Simulation summary

crystal; space group; method; result
Fe4Co6AlGa; C2/m; DFT (r2SCAN); "avg. distance from Al to its 8 NNs 2.480 angstrom; avg. distance from Ga to its 8 NNs 2.482 angstrom"
intermetallic Ir₄CuAlGa₂; Amm2, no. 38; DFT (r2SCAN); avg. distance from Al to its 8 NNs 2.595 angstrom